First-principles data

Measurements on Fe2B (I4/mcm) find a work function of 3.3 eV. According to DFT (r2SCAN), the tetragonal iron hemiboride(103) surface (I4/mcm) has a work function Φ of 4.41 eV. According to DFT (r2SCAN), Cu2SiO3 (C2/c) has a heat of formation of -1.68 eV per atom. At the r2SCAN+DMFT at 600 K with a fixed double counting level, Co3SeS5 (P21) (double counting: fixed, kelvin: 600) shows a percentage of magnetic-ion-derived states at the poorer edge of the DMFT gap E_g, reported as 0 if E_g is zero or set by a wide band of 0.00 %. According to r2SCAN+rVV10, the NbMoTe3I(100) surface (C2/m) has a work function Φ of 4.82 eV. According to DFT (r2SCAN), orthorhombic dibarium silicate has a weighted surface energy γ̄ (Wulff shape) of 0.79 J/m2, a fraction of the Wulff shape covered by the predominant {hkl} family of 24 %, an ECS flatness of 1.16, a Wulff shape elongation of 1.02, a particle sphericity from the Wulff construction of 0.94 and an E_form (5 nm NP) of -3.163 eV per atom. At the DFT (PBEsol) level, the (111) surface of HfZn (Pm-3m) shows a work function Φ of 4.03 eV. At the r2SCAN+rVV10 level, Ba8Ga3 (C2/m) shows a volume per atom of 41.9 Å^3/atom. At the DFT (r2SCAN) level, the Li3Zn2Be2Al3S10(100) surface (P1) shows a surface energy σ of 0.51 J/m2. According to DD-r2SCANH with spin-orbit coupling, olivine-type Ca2SiSe4 has an excess of the smallest direct bandgap over the fundamental bandgap at the DD-r2SCANH level of 0.00 eV. According to r2SCAN+D4, Au2TiTe6 (P-3m1) (remark: the magnetic order is undecided) has a magnetic moment per atom of 0.01 μB/atom. According to DFT (r2SCAN), the La2NS(11-28) surface (P63/mmc) has a surface energy σ of 0.94 J/m2. At the DFT (r2SCAN) level, Ti4Au4N3 (P4/mmm) shows a heat of formation of -1.04 eV per atom. At the r2SCAN+rVV10 level, Li4Zn2GaSbS8 (C2) shows a heat of formation of -1.00 eV per atom. According to r2SCAN+rVV10, Cd(NH3)4C2O4 (P-1) has a heat of formation of -0.67 eV per atom. According to DFT (r2SCAN), Sr4Ca9Cd4O17 (P4/mmm) has a ρ_calc of 4.62 g/cm^3, an energy above the convex hull of competing phases of 118 meV/atom and a cohesive energy E_c of 4.90 eV per atom. At the DFT (r2SCAN) level, Ba3PtO4 (I4/mmm) shows a ρ_calc of 7.65 g/cm^3, an energy above the convex hull of competing phases of 44 meV/atom and a cohesive energy E_c of 5.18 eV per atom. At the DFT (r2SCAN) level, Pb3NdAlTi3O12 (R3c) shows a volume per atom of 11.8 Å^3/atom. According to DFT (r2SCAN), the (001) surface of Ba2IF3 (P4/nmm) has an ionization energy of 7.17 eV. According to DFT (r2SCAN), Pd2CuAg (Fm-3m) has a volume per atom of 14.8 Å^3/atom. According to DFT (r2SCAN), NaCuAl2S4 (Pc) has a volume per atom of 20.6 Å^3/atom. At the DFT (r2SCAN) level, the Pt6B(021) surface (C2/c) shows a surface energy σ of 1.74 J/m2. At the DFT (r2SCAN) level, AlTiAsO6 (P321) shows a volume per atom of 9.4 Å^3/atom. At the r2SCAN+rVV10 level, AgCdSb2Se3S2 (R3m) shows a ρ_calc of 5.48 g/cm^3, an energy above the convex hull of competing phases of 128 meV/atom, a cohesive energy E_c of 2.94 eV per atom and a D(E_F) of 0.33 per eV per atom. At the hybrid DFT (HSE06) level, YIn7O12 (R-3) shows a theoretical band gap of 2.98 eV.